[HSE06 ΔSCF on r2SCAN+rVV10 geometries] clean monoclinic ZrO2(-111) slab, surface Zr atom (bonded to 6 O, and to Br of the adsorbate; 1.1 Å below the adsorbate-free surface's top heavy atom) beside intact adsorbed HBr, θ = 0.75 nm⁻² (remark: its lab check passed, but had no case like this; at best metastable, as a reacted form is lower; less sure for a transition metal in a compound): XPS chemical shift of Zr 3d5/2 from the substrate component = 0.21 eV
[PW6B95-D3(BJ)//ωB97X-D3(BJ)] homogeneous gas-phase protolytic reaction between SiH(CH3)(OH)2 and H2O producing SiH(OH)3 and CH4 (remark: the same calculation in ωB97M-V missed its lab check on activation energies): activation enthalpy ΔH‡ at 298 K for the singlet pathway from isolated reactants = 149.6 kJ mol⁻¹